Calculated properties

When chromium substituting for palladium (CrPd) (site 1 of 2) in tetragonal NiPd3Se4 (P42/m, No. 84) (1 out of 12) is calculated with HSE03, the net spin magnetization integrated over the cell is 4 μ_B and the highest spin magnetic moment among all atomic sites is 3.672 μ_B.
When the neutral platinum vacancy (VPt) (site 2 of 3) in tetragonal Pt8Sc2As (P4/mmm, No. 123) (33-atom host supercell) is calculated with BEEF-vdW, the near-Fermi-level density of states (DOS, window half-width ≈ 0.4 eV) is 0.384 states/eV per atom.